Simulation summary

| crystal | symmetry | system | method | result | experiment |
|---|---|---|---|---|---|
| Cl1 K2 O1 Rb1 | P4/mbm, No. 127 | - | MN15-L | reflectivity at 589 nm 7.054 %; index of refraction n for 589 nm light 1.691; imaginary refractive index (589 nm) 0.189; index of refraction n for 193 nm light 1.741; imaginary refractive index (193 nm) 0.524 | - |
| B5N3Sb2 | Imm2 | - | GGA-PBEsol | reflectivity at 589 nm 56.07 %; imaginary refractive index (589 nm) 2.724; index of refraction n for 193 nm light 1.609; imaginary refractive index (193 nm) 1.870 | - |
| CsBC | P63/mmc | - | TM | reflectivity at 589 nm 31.66 %; imaginary refractive index (589 nm) 1.269; imaginary refractive index (193 nm) 0.803 | - |
| K1 O1 | P42/mnm, No. 136 | - | DD-RSH-CAM | reflectivity at 589 nm 3.668 %; index of refraction n for 589 nm light 1.474; imaginary refractive index (589 nm) 0.000; index of refraction n for 193 nm light 1.618; imaginary refractive index (193 nm) 0.156 | - |
| Cd1 Mg4 O6 Zn1 | P-3m1, No. 164 | - | r²SCAN | reflectivity at 589 nm 9.956 %; index of refraction n for 589 nm light 1.922; imaginary refractive index (589 nm) 0.000; index of refraction n for 193 nm light 1.982; imaginary refractive index (193 nm) 0.448 | - |
| B2 RhAl | - | - | GGA-PBEsol | reflectivity at 589 nm 45.77 %; index of refraction n for 589 nm light 2.885; imaginary refractive index (589 nm) 2.487; imaginary refractive index (193 nm) 1.801 | - |
| Se2 Sn1 | P63/mmc, No. 194 | - | rVV10 | reflectivity at 589 nm 37.72 %; index of refraction n for 589 nm light 2.059; index of refraction n for 193 nm light 0.814; imaginary refractive index (193 nm) 1.839 | Se2 Sn1 (P-3m1): refractive index 3.26 (at 589 nm, middle principal value) |
| Cl1 Cs2 O1 Rb1 | P4/mbm, No. 127 | - | MN15-L | reflectivity at 589 nm 7.557 %; index of refraction n for 589 nm light 1.750; imaginary refractive index (589 nm) 0.098; index of refraction n for 193 nm light 1.590; imaginary refractive index (193 nm) 0.488 | - |
| As1 Cl6 Na1 Rb2 | Fm-3m, No. 225 | - | G0W0+BSE | reflectivity at 589 nm 9.670 %; index of refraction n for 589 nm light 1.903 | - |
| Cd1 Se2 Sn1 | Pmmn, No. 59 | at the lattice parameters of SnZnSe2 | r2SCAN+rVV10 | reflectivity at 589 nm 43.89 %; index of refraction n for 589 nm light 3.971; index of refraction n for 193 nm light 1.632; imaginary refractive index (193 nm) 2.104 | - |
| Ca1 Nb1 O3 | R-3c, No. 167 | - | TPSS | reflectivity at 589 nm 3.316 %; index of refraction n for 589 nm light 0.876; imaginary refractive index (589 nm) 0.324; index of refraction n for 193 nm light 1.646; imaginary refractive index (193 nm) 1.113 | - |